hexagonal PtSn, uniaxial strain ε = -2% along [112̄0]; optB88-vdW; DOS near E_F (about ±0.2 eV): 0.410 states/eV per atom; Fermi velocity averaged over the Fermi surface: 8.929 10⁵ m/s; ΔE vs. the undeformed cell: 2.512 meV per atom; uniaxial stress (+ tensile, − compressive): -1.800 GPa
IrMn₃Mo₃Pt [Pm], +4.5% (001) biaxial strain, out-of-plane dimension fixed; vdW-DF-C09; DOS near E_F (about ±0.2 eV): 1.189 states/eV per atom
Cd₅Sn [R32], +2% (0001) biaxial strain, out-of-plane dimension fixed; PBE; DOS near E_F (about ±0.2 eV): 0.440 states/eV per atom; mean in-plane normal stress in the tension-positive convention: 1.875 GPa
C₂FTi₃ [P4̄m2]; WC; DOS near E_F (about ±0.2 eV): 0.847 states/eV per atom